Calculated properties

| Formula | Case | Theory | Remark | Core-level Si 2p3/2 binding energy (from the vacuum level of the adsorbate-free surface, calibrated to one measured line) [eV] | Core-level Si 2p3/2 binding-energy shift (relative to the substrate's own line) [eV] |
|---|---|---|---|---|---|
| Si(100)-(2×1) with the dangling bond of every dimer atom saturated by one Br | surface Si atom (bonded to 3 Si, and to C of the adsorbate; 2.0 Å below the adsorbate-free surface's top heavy atom) beside reacted InMe3 (split into C2H6BrIn (with Br from the slab, with no bond to the surface) and CH3 (on Si)), coverage 0.85 × 10¹⁴ cm⁻² | PBEsol ΔSCF on r²SCAN+rVV10 geometries | its lab check passed, but had no case like this; other products may be lower | 104.79 | 0.04 |
| bare Si0.5Ge0.5(100), with buckled dimers (p(2×2)) | surface Si atom (bonded to Si and 2 Ge, and to Cl of the adsorbate; 0.7 Å below the adsorbate-free surface's top heavy atom) beside intact adsorbed MoO2Cl2, coverage 0.82 per nm² | HSE06 ΔSCF on r²SCAN+rVV10 geometries | its lab check passed, but had no case like this; one random arrangement of the alloy; at best metastable, as a reacted form is lower | 105.02 | 0.80 |
| amorphous Si₃N₄ (F: 4.3 nm⁻², NH: 4.3 nm⁻²) | surface Si atom (bonded to 4 N, and to O of the adsorbate; 1.5 Å below the adsorbate-free surface's top heavy atom) beside reacted acetic acid (split into C2H3O2 (on Si) and H (on N)), coverage 0.86 × 10¹⁴ cm⁻² | PBEsol ΔSCF on r²SCAN+rVV10 geometries | its lab check passed, but had no case like this; one small patch, and a learned potential made the glass; the surface is metastable, as it has a lower form; other products may be lower | 107.23 | 0.37 |